## orthorhombic Sc3CS2 in Immm, No. 71
r²SCAN results
remark: metallic, and in good metals electrons carry most of the heat
ratio of bulk modulus to shear modulus: 1.35
longitudinal sound velocity: 8.04 km/s
shear-wave speed c_s: 4.91 km/s
mean acoustic wave velocity: 5.42 km/s
Debye temperature: 639 K
theoretical minimum κ_L: 1.6 W/mK

## cubic V6PdAs in Pm-3, No. 200
r²SCAN results
N(E_F): 0.92 per eV per atom

## orthorhombic ordered LiI0.25Br0.25Cl0.5 in Pmn21, No. 31
r²SCAN + SOC results
magnitude of the valence-band spin splitting: 0.00 meV
CB spin splitting: 0.00 meV

## CaTa2O6 in P42/mnm
HSE06 results
calculated smallest direct band-gap energy E_g,dir: 4.16 eV
calculated fundamental gap including spin–orbit effects: 4.17 eV
calculated minimum vertical band gap in the presence of SOC: 4.17 eV
lab value: CaTa2O6 (phase not stated): band gap = 4.0 eV

## cubic MgPuF6 in Fm-3m, No. 225
r²SCAN results
average volume per atom: 18 Å³/atom

## trigonal Sc3MgGa2 in P-3m1, No. 164
r²SCAN results
absorption cross section per unit volume of a small sphere in water from 400 to 700 nm: 15 μm²/μm³
absorption cross section per unit volume of a small sphere in water from 700 to 1350 nm: 3.6 μm²/μm³

## monoclinic VSF3 in P21/c, No. 14
r²SCAN+U results
net spin moment: 0.0 μB per atom

## Ba2Tb2Cu2Ti2O11 in P4/mmm
r²SCAN results
remark: 4f levels left out
calculated E_gap: 0.5 eV